DFT results

With WC, we obtain for BiSbAs₂O₁₀ (#2) (+1% biaxial strain in the (100) plane) a volume of 14.5 Å³ per atom.